According to DFT-HSE06, a (11-20) slab of Pb3CdS2Se2 (No. 166) (t_film = 4.2 Å) has an electron affinity of 2.8 eV.
According to DFT-HSE06, the (11-20) surface of InGa3N2As2 (R3m) (5.4 Å film) has an electron affinity of 4.3 eV.
According to WC, a (0001) film of Mn2Ga2Si (about 10 Å thick (on the ordered crystal's own axes), with Pb for the outermost Ga) has a density of states within about 0.2 eV of the Fermi level of 0.536 states/eV per atom, a spin polarisation near the Fermi level of -0.56 % and a largest spin moment on one atom of 1.951 μB.
According to DFT-r2SCAN, a (100) slab of HfRu2Si2 (No. 139) (t_film = 8.1 Å) has a density of states within about 0.2 eV of the Fermi level of 0.506 states/eV per atom.
At the DFT-PBEsol level, a platinum dopant on a thallium site (PtTl) in TlBiSSe (No. 160) (1 of 7 replaced) shows a substitution energy of 1.8 eV.
At the r2SCAN-L level, a (100) slab of ZrMn2P2 (No. 139) (t_film = 7.6 Å) (remark: doubtful) shows a density of states within about 0.2 eV of the Fermi level of 1.041 states/eV per atom.
At the LC-ωPBE level, a neutral Li interstitial in ZrTiGe4O12 (C2) (36-atom cell) shows a calculated gap between filled and empty levels of 7.737 eV, a net spin moment of the cell of 1 μB and a largest spin moment on one atom of 0.739 μB.
At the BLYP level, a (101) slab of Co3Pt2Al (No. 123) (t_film = 10.4 Å) (remark: doubtful: it includes the strain energy of another functional's geometry) shows a surface energy of 1.5 J/m².
According to DFT-r2SCAN, a (001) slab of LiCaAs (No. 62) (t_film = 15.7 Å) has a calculated smallest direct gap of 1.091 eV.
According to DFT-HSE06, an osmium dopant on a rhenium site (OsRe) (site 2 of 3) in Cs4Re6Se13 (No. 15) (1 of 12 replaced) has a calculated widest gap near the Fermi level of 1.018 eV, a calculated gap between filled and empty levels of 1.018 eV, a net spin moment of the cell of 1 μB and a largest spin moment on one atom of 0.265 μB.
At the DFT-r2SCAN level, WSO2 (No. 65) shows an energy of formation of -1.3 eV per atom.
At the PET-OMat-S (machine-learned potential) level, In4GaNAs4 (I-4) shows a volume of 25 Å³ per atom.
At the DFT-PBEsol level, Sr8Sb5S (I-4) shows a density of states within about 0.4 eV of the Fermi level of 0.525 states/eV per atom.
According to r2SCAN+rVV10, an antimony dopant on a sulfur site (SbS) in IrSF (No. 160) (1 of 16 replaced) has a substitution energy of 1.8 eV.
According to DFT-HSE06, a fluorine dopant on an oxygen site (FO) (site 3 of 4) in K2CdP2O7 (No. 15) (1 of 14 replaced) has a calculated widest gap near the Fermi level of 4.023 eV and a calculated gap between filled and empty levels of 0.000 eV.
According to DFT-r2SCAN, a neutral vacancy on the tellurium sublattice (VTe) in a sheet of GeTe (simulation box of 36 atoms) has a calculated widest gap near the Fermi level of 0.208 eV and a calculated gap between filled and empty levels of 0.208 eV.
At the rev-vdW-DF2 level, Re substituting for Mo in TaVMoRu (P4mm) (1 in 8) shows a density of states within about 0.4 eV of the Fermi level of 0.639 states/eV per atom.
At the HSEsol level, a (10-11) slab of Ta6V7 (No. 166) (t_film = 12.8 Å) (remark: doubtful: it includes the strain energy of another functional's geometry) shows a surface energy of 3.1 J/m².
According to mBEEF, IrInO4 (No. 14) has a volume of 12 Å³ per atom.
According to DFT-HSE06, a barium dopant on a strontium site (BaSr) in CrB-type SrGe (1 of 16 replaced) has a substitution energy of 0.1 eV.
According to DFT-r2SCAN, a (110) slab of TiPd (No. 123) (t_film = 9.9 Å) has a surface energy of 2.0 J/m².
According to optPBE-vdW, the (110) surface of CoNi2Zn (P4/mmm) (3.6 Å film) has a density of states within about 0.2 eV of the Fermi level of 0.933 states/eV per atom, a spin polarisation near the Fermi level of -68.75 % and a largest spin moment on one atom of 1.852 μB.
At the WC level, a thin film exposing the (001) face of AgBS2 (slab thickness of about 9 Å, indexed in the ordered cell, S atoms nearest the surface replaced with Te) shows an electron affinity of 4.1 eV.
At the r2SCAN+rVV10 level, MnPdTe2 (No. 160) shows a density of states within about 0.2 eV of the Fermi level of 0.441 states/eV per atom, a mean Fermi velocity of 4.927 10⁵ m/s, a spin polarisation near the Fermi level of 24.32 % and a largest spin moment on one atom of 4.102 μB.
At the DFT-r2SCAN level, a (11-20) slab of GdAl2Si2 (No. 164) (t_film = 8.3 Å) (remark: doubtful: it includes the strain energy of another functional's geometry) shows a surface energy of 1.2 J/m².
At the TM level, a rhenium dopant on a tantalum site (ReTa) in L12 TaCo3 (No. 221) (1 of 8 replaced) shows a substitution energy of 1.0 eV.
At the DFT-PBEsol level, YbRu2Ge2 (I4/mmm) shows a volume of 17 Å³ per atom.
According to DFT-r2SCAN, a thin film exposing the (010) face of Al2Si2O7 (slab thickness of about 12 Å, indexed in the ordered cell, Al atoms nearest the surface replaced with Sc) has an electron affinity of 1.5 eV.
According to DFT-PBEsol, an iridium dopant on a zinc site (IrZn) (site 5 of 8) in ZnS (No. 156) (1 of 24 replaced) (remark: doubtful: two programs disagree under PBEsol) has a largest spin moment on one atom of 1.332 μB.
At the DFT-r2SCAN level, a copper dopant on a tantalum site (CuTa) (site 1 of 2) in 6R-TaS2 (1 of 8 replaced) (remark: doubtful: it includes the strain energy of another functional's geometry) shows a substitution energy of 3.4 eV.
At the DFT (LDA) level, KPrTe2 (No. 166) shows a density of states within about 0.2 eV of the Fermi level of 3.444 states/eV per atom, a mean Fermi velocity of 0.253 10⁵ m/s, a spin polarisation near the Fermi level of 100 % and a largest spin moment on one atom of 2.070 μB.
At the DFT-r2SCAN level, a lead dopant on an indium site (PbIn) in Ti4AuInC2 (No. 187) (1 of 4 replaced) shows a lattice constant a of 3.108 Å, a lattice constant c of 13.85 Å, a mean distance from the doped site to its 12 nearest neighbours of 3.066 Å and a change in volume per atom of 0.397 %.